Simulation summary

crystal, symmetry, theory, result
CaLa3Ir8, R3m, r2SCAN, ε2^inter(0.5 eV) 71; ε2^inter(0.75 eV) 66; ε2^inter(1 eV) 55; ε2^inter(1.25 eV) 61; ε2^inter(1.5 eV) 58; ε2^inter(2 eV) 34
BaCuIn6, P4/mmm, r2SCAN, elastic constant C11 71.5 GPa; elastic constant C12 32.7 GPa; elastic constant C13 34.0 GPa; elastic constant C33 94.0 GPa; elastic constant C44 28.0 GPa; elastic constant C66 25.7 GPa